{"formula": "GeSi3", "sg": "P-4m2", "case": "Er on Si's site, an ordered alloy, on the 2g site with 2 Si + 2 Ge neighbours at a mean 2.38 Å", "xc": "r²SCAN", "unpaired electrons outside 4f shells (charge +1)": 0.0, "unpaired electrons outside 4f shells (charge 0)": 1, "unpaired electrons outside 4f shells (charge -1)": 0.0}
{"formula": "B3 AlAs", "case": "point defect Gd_Al", "xc": "r²SCAN", "unpaired electrons outside 4f shells (charge +1)": 1, "unpaired electrons outside 4f shells (charge 0)": 0.0}